Ba2N (space group R-3m) | rev-vdW-DF2 | density 4.70 g/cm³ | energy above competing phases -14 meV/atom | states at Fermi level 0.78 per eV per atom
trigonal Ac1 Hf2 N3 (space group P-3m1, no. 164) | DFT (r2SCAN) | bulk modulus 190 GPa
Hf2Mn (space group Fd-3m), (111) surface | DFT (r2SCAN) | surface energy 1.97 J/m²
tetragonal Cu2 Ni1 Zn1 (space group P4/mmm, no. 123) | DFT (r2SCAN) | net moment 0.00 μB per atom
orthorhombic N1 Nd3 Se3 (space group Pnma, no. 62) | hybrid DFT (HSE06) (remark: 4f levels left out) | computed least direct gap 1.79 eV | computed band gap with spin-orbit coupling 1.72 eV
monoclinic Ag5 Ba2 La1 Se6 (space group C2/m, no. 12) | AMSET (on r2SCAN's bands) | mobility of electrons in the photodiode 13.3 cm²/(V s) | mobility of holes in the photodiode 11.7 cm²/(V s)
KSn3As3 (space group Pnma) | r2SCAN+rVV10 | shear modulus 17 GPa | Young's modulus 41 GPa
ScInS3 (space group Cmc21) | DD-r2SCANH with spin-orbit coupling | computed band gap 3.20 eV